First-principles data

CaYRh2 (P4/mmm) / r2SCAN meta-GGA / ε_1 at 633 nm -5.5 / ε″(633 nm) 9.6
YFe2Al10 (Cmcm) / r2SCAN meta-GGA / electronic DOS at the Fermi energy 0.28 per eV per atom
Cs2PtSb2 (Cmcm) / HSE06 hybrid DFT / computed E_gap 1.24 eV
Zn2(SO3)(SO4) (P-1) / r2SCAN meta-GGA / average partial charge on zinc by Bader partitioning 1.44 e / average partial charge on sulfur by Bader partitioning 3.33 e / average partial charge on oxygen by Bader partitioning -1.36 e